Simulation summary

formula	space group	theory	result
SrAuO2	C2/m	HSE	computed least direct gap 2.94 eV; computed band gap with spin-orbit coupling 2.82 eV; computed least direct gap with spin-orbit coupling 2.82 eV
Mo4Al	I4/m	r²SCAN	wavelength (dip in reflectance) 390 nm; reflectance (dip in reflectance) 55 %